Simulation summary

formula; symmetry; theory; result
Y2Pd2In; P4/mbm; r2SCAN meta-GGA; resistivity–mean free path product along the worst axis 23.1 ×10⁻¹⁶ Ω m²
Ag2Br4Cl; #12; r²SCAN+rVV10; resistivity–mean free path product along the worst axis 513 ×10⁻¹⁶ Ω m²
PtRhZr; #194; r2SCAN meta-GGA; resistivity–mean free path product along the worst axis 18.5 ×10⁻¹⁶ Ω m²
AgGe3Te4; Imm2; r²SCAN+rVV10; resistivity–mean free path product along the worst axis 33.6 ×10⁻¹⁶ Ω m²
Ru2V4W3; #164; r2SCAN meta-GGA; resistivity–mean free path product along the worst axis 13.8 ×10⁻¹⁶ Ω m²
BRu3; #63; r2SCAN meta-GGA; resistivity–mean free path product along the worst axis 13.1 ×10⁻¹⁶ Ω m²
Bi2CaPt; #129; r²SCAN+rVV10; resistivity–mean free path product along the worst axis 51.9 ×10⁻¹⁶ Ω m²
La12ZrIn3; P4/mmm; r2SCAN meta-GGA; "resistivity–mean free path product along the worst axis 32.3 ×10⁻¹⁶ Ω m²; spin polarisation of the current 3 %"
Hf2RhTa; #123; r2SCAN meta-GGA; resistivity–mean free path product along the worst axis 25.1 ×10⁻¹⁶ Ω m²
MnNi9Al2; P4/mmm; r2SCAN meta-GGA; "resistivity–mean free path product along the worst axis 14.4 ×10⁻¹⁶ Ω m²; spin polarisation of the current 41 %"
Mn2Pd3Ge; C2/m; r2SCAN meta-GGA; resistivity–mean free path product along the worst axis 31.1 ×10⁻¹⁶ Ω m²
AlCo3Y2; #194; r2SCAN meta-GGA; "resistivity–mean free path product along the worst axis 32.5 ×10⁻¹⁶ Ω m²; spin polarisation of the current 15 %"
HfTi3Mn4; P4/mmm; r2SCAN meta-GGA; "resistivity–mean free path product along the worst axis 7.80 ×10⁻¹⁶ Ω m²; spin polarisation of the current 28 %"
Ag2Se2Sn; #15; r²SCAN+rVV10; resistivity–mean free path product along the worst axis 944 ×10⁻¹⁶ Ω m²
Al4Ba2CuSi3; #115; r2SCAN meta-GGA; resistivity–mean free path product along the worst axis 122 ×10⁻¹⁶ Ω m²
As3Fe2Sb; #6; r2SCAN meta-GGA; "resistivity–mean free path product along the worst axis 122 ×10⁻¹⁶ Ω m²; spin polarisation of the current 15 %"
Ag5Pt3; #12; r2SCAN meta-GGA; resistivity–mean free path product along the worst axis 15.8 ×10⁻¹⁶ Ω m²
AuBiZn; #166; r²SCAN+rVV10; resistivity–mean free path product along the worst axis 13.9 ×10⁻¹⁶ Ω m²
Y6SnGe2Se3; C2/m; r²SCAN+rVV10; resistivity–mean free path product along the worst axis 70.6 ×10⁻¹⁶ Ω m²
ScCuZn2; Cmcm; r2SCAN meta-GGA; resistivity–mean free path product along the worst axis 16.5 ×10⁻¹⁶ Ω m²
AgCTi3; #63; r2SCAN meta-GGA; resistivity–mean free path product along the worst axis 27.8 ×10⁻¹⁶ Ω m²
NS5Sc6; #12; r2SCAN meta-GGA; resistivity–mean free path product along the worst axis 21.0 ×10⁻¹⁶ Ω m²
MnTi3Se6; R-3; r2SCAN meta-GGA; "resistivity–mean free path product along the worst axis 169 ×10⁻¹⁶ Ω m²; spin polarisation of the current -94 %"
AuBaGa2; #63; r2SCAN meta-GGA; resistivity–mean free path product along the worst axis 26.6 ×10⁻¹⁶ Ω m²